[DFT-HSE06] Sn-doped polar orthorhombic ZrO2 (Pca2₁) with Sn on 3.12% of cation sites, fully relaxed Zr31SnO64 supercell, one special quasi-random structure (remark: not checked against measurements): computed bandgap (counting any defect levels) = 5.41 eV
[LAK on r2SCAN geometries] amorphous In-Ga-Zn oxide (In:Ga:Zn = 3:1:1), O atom (bonded to 2 In and 1 Ga; 3.73 Å from the defect) at an O vacancy holding two H (charge +2; as one H on metal and a hydroxyl; the missing O was bonded to 2 In and 2 Zn; nearest metals In at 2.0 Å, Zn at 2.2 Å, In at 2.4 Å, Zn at 2.7 Å and Zn at 3.1 Å) (remark: such values missed their lab check; a learned potential made the glass): ¹⁷O quadrupolar coupling constant C_Q = 5.50 MHz
[r2SCAN on HSE06 geometries] hexagonal BN, defect pair of a H interstitial and a H interstitial, at the measured lattice, charge -1, spin 1/2, about C2h symmetry, nucleus: N with 3 B at 1.43 to 1.50 Å, 2.14 Å from the atom with the most spin, mean of 2 alike (remark: this charge is never the stable one; in a test radical the isotropic part was over 25% off the all-electron value): ¹⁴N isotropic hyperfine coupling constant = -0.28 MHz, dipolar hyperfine coupling T of ¹⁴N (A∥ = A_iso + 2T) = 0.88 MHz
[RPBE + transition-state theory with a kT/h prefactor] O vacancy near the interface of SiO2 on 4H-SiC, polar (0001)/(000-1) faces, 5.2 Å into the amorphous SiO2 from interface 1, the Si face, (0001), of 4H-SiC against SiO2, total charge 0, reaction: Si-Si + H2 → Si-H + H-Si (remark: one path at one site in one model; not checked against measurements): log10 of the zero-point-energy-corrected forward reaction frequency in Hz (s⁻¹) at 125 °C = -15.9, log10 of the zero-point-energy-corrected forward reaction frequency in Hz (s⁻¹) at 400 °C = -3.9, decadic logarithm of the ZPVE-corrected rate constant of the reverse reaction in s⁻¹ at 125 °C = -22.7, decadic logarithm of the ZPVE-corrected rate constant of the reverse reaction in s⁻¹ at 400 °C = -7.9